Computed values

the gas-phase dissociative ionization e⁻ + Si(O)Me2 → Si(O)Me + CH3⁺ + 2 e⁻ was studied in B2GP-PLYP-D3(BJ)//ωB97X-D3(BJ) (remark: not checked against measurements), where its thermochemical threshold energy at 0 K equals 13.32 eV.
the gas-phase dissociative ionization e⁻ + WPhF5 → WF5 + Ph⁺ + 2 e⁻ was studied in B2GP-PLYP-D3(BJ)//ωB97X-D3(BJ) (remark: not checked against measurements), where its thermochemical threshold energy at 0 K equals 10.84 eV.
Within r²SCAN-D4//ωB97X-D3(BJ), the gas-phase dissociative ionization e⁻ + W(CF3)F5 → WF5⁺ + CF3 + 2 e⁻ (remark: not checked against measurements) is found to have a thermochemical threshold energy at 0 K of 10.67 eV.
the gas-phase ion-pair formation e⁻ + Hf(iPr)(OMe)3 → Hf(iPr)(OMe)2⁺ (rearranged) + OCH3⁻ + e⁻ was studied in r²SCAN-D4//ωB97X-D3(BJ) (remark: not checked against measurements), where its thermochemical threshold energy at 0 K equals 9.24 eV.
Within r²SCAN-D4//ωB97X-D3(BJ), the process e⁻ + NiCl2(OH2) → NiCl(OH2)⁻ + Cl (DEA, gas phase, product anion as loosely associated fragments) (remark: not checked against measurements; a ground state's spin is unsure) is found to have a thermochemical threshold energy at 0 K of 2.93 eV.
the gas-phase dissociative electron attachment e⁻ + SiBr(OMe)2 → Si(OMe)2 + Br⁻ was studied in B2GP-PLYP-D3(BJ)//ωB97X-D3(BJ) (remark: not checked against measurements), where its thermochemical threshold energy at 0 K equals -1.17 eV.
Within CCSD(T)//ωB97X-D3(BJ), the polar dissociation of gaseous TiCl3(OSiH3) under electron impact (negative ion: TiCl3⁻, positive ion: rearranged SiH3O⁺) (remark: not checked against measurements; some of this molecule's thresholds have a large triples correction) is found to have a thermochemical threshold energy at 0 K of 9.17 eV.
Within CCSD(T)//ωB97X-D3(BJ), the gas-phase dissociative electron attachment e⁻ + AsH2(OiPr) → AsH2 + OiPr⁻ (remark: not checked against measurements) is found to have a thermochemical threshold energy at 0 K of 1.09 eV.